{"formula": "CoMo", "sg": "P6̄m2", "case": "in the unit cell of MoRu", "xc": "r2SCAN", "net magnetization [μB per atom]": 0.67}
{"formula": "Ga₅Co₁₀Fe₄Cr", "sg": "R3̄m", "xc": "PBE", "net magnetization [μB per atom]": 1.16}